We ran r2SCAN+rVV10 on the reaction Si-CH3 + H2S → Si-SH + CH4 of one molecule with one Si-CH3 bond in organosilicate glass (SiCOH) with one methyl group to each Si (modelled as Si22C22O33H66) (at one 1.85 Å bond picked for a low product, with the attacked Si bonded to 2 O and 2 C, and the leaving C to 3 H and 1 Si at angles of 111°, 111° and 112° to the bond, before the molecule comes) (remark: the glass is a bond-switching model) and found that its atoms-in-molecules (AIM) charge on the Si undergoing attack is 3.04 e and its partial charge (Bader) on the leaving C is -0.73 e.

We ran HSE06-D3(BJ)//r2SCAN+rVV10 on the ligand transfer F* + BCl3 → Cl* + BFCl2, which hands Cl to a top Al atom (originally bonded to 3 N and 3 F) on F-covered AlN(0001) having three F atoms for each four uppermost Al (1.33 nm² cell) (remark: r2SCAN+rVV10 missed its lab check on barriers; a higher saddle may lie on the way; a more strongly bound state lies off this path; the polar slab has an unscreened field) and found that its max_(i<j) (Ej − Ei) along the reaction path, including desorption is 1.78 eV.

When cobalt interstitial in amorphous Sc2O3 (charge +2, mean over cells) is calculated with PBEsol on r2SCAN geometries (remark: not checked against measurements; a learned potential made the glass), the overall barrier to travel 10 Å from the most stable position is 1.58 eV.

When the 12 O atoms (those within 4 Å of the defect) at an O vacancy (charge +2; the missing O was bonded to 4 Zn; nearest metals Zn at 2.5 Å, Zn at 2.6 Å, Zn at 2.6 Å, Zn at 2.9 Å and Zn at 3.0 Å) in amorphous In-Ga-Zn-O (In:Ga:Zn = 5:1:6) is calculated with r2SCAN (remark: not checked against measurements; a learned potential made the glass; without the cell's charged background, about 0.2 eV higher per unit of positive charge), the average defect-induced change in the initial-state O 1s binding energy of the same atoms is 0.17 eV.

We ran rev-vdW-DF2 on CH3OH* → CH2OH* + H* on ethylbenzene-precovered Mo(321) (1.2 molecules/nm²) (1.67 nm² cell, PhEt: ethylbenzene) (remark: not checked against measurements) and found that its energy change of the surface reaction, each species adsorbed on its own is -0.67 eV.

When hydrolytic Si–H bond scission in Si(SiH3)2(OH)–H promoted by the acid H3O⁺ in aqueous solution (silicon cluster model) (3 further explicit waters, etchant at 1 mol/L, direct path with no adduct) is calculated with LC-ωPBE-D3(BJ)/SMD//B3LYP-D4 (remark: this method missed its lab check; probably too high, as the hydronium must stay beside the bond), the free energy of the pre-reaction complex with respect to the isolated reactants at 25 °C is 29.5 kJ/mol, the ΔG(separated reactants → TS) at 25 °C for Si–H rupture accompanied by Si–O formation and 2 H transfers is 117.6 kJ/mol and the Gibbs free energy of the product complex relative to the separated reactants at 25 °C is -32.7 kJ/mol.

When ZrCl4 adsorbed on GaN(0001) with 3/4 ML Cl (three Cl per four top Ga atoms) (coverage 0.95 per nm², intact) is calculated with RPBE-D3//r2SCAN+rVV10 (remark: not checked against measurements; the slab has an unscreened polarization field; a bond of the surface opens), the adsorption energy, negative when adsorption is favourable is -0.12 eV.

We ran PBEsol on Al diffusion along the Σ5(310)[001] STGB in fcc Rh (remark: the same calculation in r2SCAN missed its lab check) and found that its Al_Rh–V_Rh pair migration barrier along [001] is 0.96 eV, its Al_Rh–V_Rh pair migration barrier along [1-30] is 0.96 eV and its energy barrier for Al interstitial or interstitialcy migration along [1-30] is 2.12 eV.